According to GGA-PBEsol, Bi₄O₇ (space group P1̄, No. 2) (+2% (001) biaxial strain, out-of-plane dimension fixed) (remark: without LO-TO splitting) has a top zone-centre optical mode of 604 cm⁻¹.
According to SevenNet-l3i5 (machine-learned potential), MgAg₂SiS₄ (space group I4̄2m, No. 121) has a formation energy per atom of -0.64 eV per atom.
According to r2SCAN+rVV10, rhombohedral graphite (carbon) has a cell parameter a of 2.457 angstrom, a c of 10.03 angstrom, a ρ of 2.282 g/cm3, a mean distance to the closest neighbouring atom of 1.419 angstrom, a distance from carbon to the closest atom in its first coordination shell of 1.419 angstrom and a longest C bond length in the first coordination shell of 1.419 angstrom. Measurements on it find a = 2.46, c = 10.1 Å (graphite, rhombohedral (β), hexagonal axes). Measurements on C (graphite, P63/mmc) find a density of 2.2 g/cm³ (293 K, average).
According to GGA-PBEsol, ZnHfO₃ (space group Amm2, No. 38) (remark: doubtful: two programs disagree under PBEsol; without LO-TO splitting) has a top zone-centre optical mode of 781 cm⁻¹.